When F-43m GaAs with [Hf_Ga] = 1.4×10²¹ cm⁻³ (6.25% of Ga sites) (periodic neutral impurities, r2SCAN lattice of the undoped host, spin-orbit coupling neglected) is calculated with DFT (r2SCAN) (remark: not checked against measurements), the Hf-projected weight of the conduction-band edge is 0.6 % and the CB edge exchange splitting (minority spin minus majority spin) is 0.021 eV.